[RPBE//rev-vdW-DF2] NH3* + Br* → NH2* + HBr* on Mo/Si-terminated tetragonal MoSi2(110): activation barrier from the separately adsorbed reactants = 1.78 eV
[rev-vdW-DF2] reaction MoH2Cp2* + O* → MoH2(cyclo[CCHCHCHCH])(Cp)* + OH* on Mo(110) precovered with 11.4 O per nm², surface cell area 1.75 nm² (remark: this method missed its lab check on clean surfaces' barriers; an adsorbate's ring lies on the surface, and has nearly left its metal; the layer rearranges into a lower form than its reference; the layer has a lower arrangement that the search missed; the barrier may be far too high, as the path may not begin at the reactant's lowest pose; the layer rearranges into a higher form than its reference, and a lower one may exist): activation barrier from the separately adsorbed reactants = 1.78 eV
[r²SCAN+rVV10//rev-vdW-DF2] reaction ZrCpCl3* + H* → ZrCpCl2* + HCl* on Al-terminated D023-ZrAl3(110) (remark: the same calculation in rev-vdW-DF2 missed its lab check; the path's real top is probably higher; only an estimate, as no saddle converged): activation barrier from the separately adsorbed reactants = 1.54 eV
[r²SCAN+rVV10//rev-vdW-DF2] the reaction BH3* + F* → BH2* + HF* on Ru(0001) precovered with 11.8 F per nm², 1.02 nm² cell (remark: the same calculation in rev-vdW-DF2 missed its lab check on clean surfaces' barriers; only an estimate, as no saddle converged): activation barrier from the separately adsorbed reactants = 1.11 eV
[rev-vdW-DF2] conversion of adsorbed Ir(CH2CHCH2)3 and adsorbed hydrogen into adsorbed Ir(CH2CHCH2)2 and adsorbed CH3CHCH2 on Ir(100) (remark: this method missed its lab check; only an estimate, as no saddle converged): activation barrier from the separately adsorbed reactants = 0.38 eV
[rev-vdW-DF2] reaction Cu(hfac)2* + H* → Cu(hfac)* + Hhfac* on Al/Cu-terminated η2-CuAl(001) (axes b < c < a), Hhfac: hexafluoroacetylacetone (enol), hfac: hexafluoroacetylacetonate (remark: this method missed its lab check): activation barrier from the separately adsorbed reactants = 1.58 eV
[rev-vdW-DF2] reaction Rh(CH2CHCHCH2)(Cp)* + O* → Rh(CH2CHCCH2)(Cp)* + OH* on Rh(211) precovered with 7.9 O per nm², surface cell area 1.78 nm² (remark: this method missed its lab check on clean surfaces' barriers; the layer rearranges into a higher form than its reference, and a lower one may exist; the barrier may be too high, as the path starts above the reactants' lowest state): activation barrier from the separately adsorbed reactants = 1.58 eV
[rev-vdW-DF2] conversion of adsorbed Pt(CH3)2(CO)2 and adsorbed hydrogen into adsorbed Pt(CH3)(CO)2 and adsorbed CH4 on Pt(111) (remark: this method missed its lab check): activation barrier from the separately adsorbed reactants = 0.83 eV